Calculated properties

We ran r2SCAN on TaN (I41md) (-1.5% biaxial strain in the (110) plane) and found that its (110) out-of-plane strain is 0.783 %.

When tetragonal Cs2CaH2Cl2 (P4/mmm) is calculated with WC, the conduction-band effective mass is 1.07 m0.